Calculated properties

Crystal; Symmetry; Theory; ωp [eV]; Fermi velocity vF (rms) [×10⁵ m/s]; ρ0λ product [×10⁻¹⁶ Ω m²]; ωp,min [eV]; max. plasma freq. [eV]; ρλ along the most favorable axis [×10⁻¹⁶ Ω m²]
tetragonal La3MgGa2; #123; r2SCAN; 2.91; 3.98; 25.4; 2.82; 3.07; 20.5